Computed values

Q: What does PBEsol give for In₂GaPSb₂ [P3m1, #156]?
A: The shear modulus (Hill average) is 25.29 GPa, the Young's modulus (Hill average) is 65.17 GPa, the elastic constant C11 is 87.77 GPa, the elastic constant C12 is 35.87 GPa, the elastic constant C13 is 28.79 GPa and the elastic constant C33 is 99.75 GPa.

Q: What does r2SCAN give for CrSbSe [P213]?
A: The lattice constant a is 6.403 Å, the density is 6.396 g/cm³, the mean distance to the nearest neighbour is 2.613 Å and the shortest distance between two atoms is 2.602 Å.

Task: estimate the r2SCAN+SOC result for La2Pd2In [P4/mbm] (remark: doubtful).
Answer: density of states within about 0.2 eV of the Fermi level 0.542 states/eV per atom

Task: estimate the rev-vdW-DF2 result for an As_S center (site 2 of 4) in SnW₂MoS₈ [P6̄m2, #187] (1 in 24) (remark: doubtful: it includes the strain energy of another functional's geometry).
Answer: substitution energy 2.0 eV